First-principles data

At the rev-vdW-DF2 level, CH2N on Ir(111) (remark: this method missed its lab check) shows a formation energy taking CH4(g), NH3(g) and H2(g) as reference states of 1.02 eV.
At the HSE06 (relaxed in HSE06) level, O2 as a molecular interstitial in an amorphous oxide with cation composition In:Ga = 1:1 (averaged over sites adjacent to voids, EF at the CBM, relative to O2 gas) (remark: a learned potential made the glass; not checked against measurements, and a related check on crystals missed; without dispersion) shows an E_f (q = 0) of 1.24 eV, an E_f (q = -1) of 0.54 eV and an E_f (q = -2) of 0.00 eV.
At the RPBE//rev-vdW-DF2 level, the reaction SiH2* → SiH* + H* on Mo(321) (remark: the saddle is mainly another motion than the bond's breaking) shows a reaction barrier measured from the adsorbed reactant of 0.23 eV.
At the LAK + defect scattering theory level, interstitial H in Rh (Fm-3m) shows a residual resistivity increase per at.% of defects, dilute limit of 0.156 μΩ cm per at.%.
According to rev-vdW-DF2 on r2SCAN+rVV10 geometries, the reaction Al-O + H2O → Al-OH + H-O of one molecule with one Al-O bond in a-Al2O3 (scission of a representative 1.79 Å bond, with 4 O around the attacked aluminum and 3 Al around the leaving oxygen, whose other bonds lie 125° and 134° from it) (remark: not checked against measurements; a learned potential made the glass; other bonds change too; the search is unsure in glasses with a metal) has a ΔE(free molecule + empty glass → pre-reaction complex) of 0.47 eV.
At the HSE06 (partly with r2SCAN force constants) + T-matrix and Boltzmann transport level, the Na interstitial in zinc blende carborundum (net charge +1 per defect, number density 1 x 10^20/cm^3, scattering by free charge carriers excluded) (remark: the same calculation in r2SCAN missed its lab check on dopants that give free carriers; the defect's scattering is probably a little low) shows a mean defect-induced phonon scattering rate at 2 THz of 0.15 ns⁻¹, a mean defect-induced phonon scattering rate at 3 THz of 0.90 ns⁻¹, a mean defect-induced phonon scattering rate at 4 THz of 3.5 ns⁻¹, a mean defect-induced phonon scattering rate at 6 THz of 30 ns⁻¹, a mean defect-induced phonon scattering rate at 8 THz of 110 ns⁻¹ and a mean defect-induced phonon scattering rate at 12 THz of 210 ns⁻¹.
According to harmonic transition-state theory on rev-vdW-DF2, the reaction Al(CH2CHCH2)(N(CH3)2)2* → Al(CH2CHCH2)(N(CH3)2)* + N(CH3)2* on Al/Co-terminated CoAl(110) (remark: this method missed its lab check on barriers; the program warned about an electronic state) has a log10 k_fwd (s⁻¹) at 200 °C of 8.2, a log10 k_fwd (s⁻¹) at 300 °C of 9.3 and a log10 k_fwd (s⁻¹) at 400 °C of 10.1.
According to RPBE, AlB2-type zirconium boride (P6/mmm) has a unit-cell parameter a of 3.187 Å and a c-axis length of 3.561 Å. Experimentally, ZrB2 (P6/mmm) has a = 3.169, c = 3.53 Å (hexagonal).